Simulation summary

Compound	Space group	System	Theory	Result
Mg4P6ON12	I-43m	holes	r2SCAN with spin–orbit coupling	highest power factor normalised by the relaxation time at 300 K 26 ×10¹⁰ W/(m K² s); highest power factor normalised by the relaxation time at 600 K 33 ×10¹⁰ W/(m K² s); highest power factor normalised by the relaxation time at 900 K 33 ×10¹⁰ W/(m K² s)
K1 Nd1 O3 Pd1	C2/m	holes	HSE	highest power factor normalised by the relaxation time at 300 K 21 ×10¹⁰ W/(m K² s); highest power factor normalised by the relaxation time at 600 K 32 ×10¹⁰ W/(m K² s); highest power factor normalised by the relaxation time at 900 K 38 ×10¹⁰ W/(m K² s)
ZnTa2O6 (zinc tantalate)	C2/m	negative charge carriers (e⁻)	r2SCAN with spin–orbit coupling	highest power factor normalised by the relaxation time at 300 K 33 ×10¹⁰ W/(m K² s); highest power factor normalised by the relaxation time at 600 K 49 ×10¹⁰ W/(m K² s); highest power factor normalised by the relaxation time at 900 K 51 ×10¹⁰ W/(m K² s)
stannite Ag2CdSnSe4	-	holes	HSE06 with spin–orbit coupling	peak τ-scaled power factor σS²/τ at 300 K under the constraint abs(S) ≥ 100 μV K⁻¹ 7.6 ×10¹⁰ W/(m K² s)
Ba2Sr2As2O	I4/mmm	electrons	HSE06 with spin–orbit coupling	highest power factor normalised by the relaxation time at 300 K 2.7 ×10¹⁰ W/(m K² s); highest power factor normalised by the relaxation time at 600 K 7.2 ×10¹⁰ W/(m K² s); highest power factor normalised by the relaxation time at 900 K 12 ×10¹⁰ W/(m K² s)
Br2 Nb1 S2	P-1	holes	r2SCAN with spin–orbit coupling	highest power factor normalised by the relaxation time at 300 K 11 ×10¹⁰ W/(m K² s); highest power factor normalised by the relaxation time at 600 K 14 ×10¹⁰ W/(m K² s); highest power factor normalised by the relaxation time at 900 K 12 ×10¹⁰ W/(m K² s)
Cu2SnS3 (dicopper tin trisulfide)	Cmc21	negative charge carriers (e⁻)	HSE06 with spin–orbit coupling	highest power factor normalised by the relaxation time at 300 K 1.4 ×10¹⁰ W/(m K² s); highest power factor normalised by the relaxation time at 600 K 8.3 ×10¹⁰ W/(m K² s); highest power factor normalised by the relaxation time at 900 K 17 ×10¹⁰ W/(m K² s)
Be2 Se3 Zn1	Cc	negative charge carriers (e⁻)	HSE06 with spin–orbit coupling	highest power factor normalised by the relaxation time at 300 K 7.7 ×10¹⁰ W/(m K² s); highest power factor normalised by the relaxation time at 600 K 24 ×10¹⁰ W/(m K² s); highest power factor normalised by the relaxation time at 900 K 42 ×10¹⁰ W/(m K² s)